Simulation summary

- monoclinic Ge2PtS2Te2 (C2/m), two-dimensional structure, 1-layer-thick film: r2SCAN+D3(BJ) E_vac − E_VBM 6.07 eV
- tetragonal MgHfPt2Sb2(110) slab (I-42d), film thickness 4.5 Å: HISS E_vac − E_VBM 4.30 eV